DFT results

Compound  System  Functional  Calculated band gap [eV]
K2NiF4-type Ba2ZrO4  uniaxial strain ∥ [100]: +1%  vdW-DF  3.1